First-principles data

r²SCAN+rVV10 predicts that As2BaIn2 (#11) has a compression modulus of 42 GPa.